Computed values

Br2Cl4Rb2Se (space group I4/mmm, No. 139), keeping the Rb2SCl4Br2 lattice
functional: HSE06
mean nearest-neighbour distance: 2.703 Å
average distance from the Se site to its 6 nearest neighbors: 2.447 Å

GaInO8Ta2 (space group Cm, No. 8)
functional: PBEsol
electron band mass: 0.72 mₑ

GeO4Ti (space group I41/amd, No. 141)
functional: r²SCAN
bulk elastic modulus: 226 GPa

F6MnNa2 (space group P-31m, No. 162), ↑↓↑↓ spin stacking of (0001) planes
functional: TM
maximum spin magnetic moment on a single atom: 2.683 Bohr magnetons

BaLaO (space group P4/nmm, No. 129)
functional: PBEsol
remark: doubtful: it relaxed to a cell whose proportions differ from the given one's by over 8%
formation energy from the elements: -1.9 eV/atom

LiO6Pb2Ru (space group R3, No. 146)
functional: r²SCAN
theoretical VBM–CBM gap: 0.0 eV

Hg2Mg3S4Se (space group R3m)
functional: WC
remark: doubtful: the differences between the cells may be largely numerical noise or rounding
electron band mass: 0.11 mₑ

C4N5S3 (space group P-1, No. 2), uniaxially strained by -1% along [010]
functional: rVV10
density of states within about 0.4 eV of the Fermi energy: 0.186 states/eV per atom
strain energy: 0.118 meV/atom
stress along the uniaxial loading direction (positive for tension): -0.217 GPa

GePt3 (space group I4/mcm, No. 140), at a pressure of 9 GPa
functional: HSE06
theoretical VBM–CBM gap: 0.0 eV

IrLiSnZr (space group F-43m, No. 216)
functional: BLYP
bulk elastic modulus: 127 GPa

F6Li8S (space group R-3, No. 148)
functional: SCAN
theoretical min. direct gap: 5.641 eV

AsNi2PdTe (space group P21/m, No. 11)
functional: r²SCAN
mean atomic volume: 17 A^3/atom

AgGa2S5Sb, sheet
functional: PBEsol
remark: doubtful
work function: 4.0 eV

Fe3Ni7 (space group C2/m), +4.5% biaxial strain in the (001) plane
functional: PET-OMat-S (machine-learned potential)
strain energy: 38.83 meV/atom
half-trace of the in-plane stress tensor (compression negative): 11.70 GPa

Cu2PbAs2 (space group I-42d)
functional: r²SCAN
density: 7.418 g/cc
mean nearest-neighbour distance: 2.461 Å
a-axis lattice constant: 7.277 Å
c: 8.187 Å
average distance from the Pb site to its 4 nearest neighbors: 2.813 Å

GaAl3BN5 (space group R3m), on the lattice of InAl3BN5
functional: mBJ
hole effective mass mh* harmonically averaged over directions: 0.749 mₑ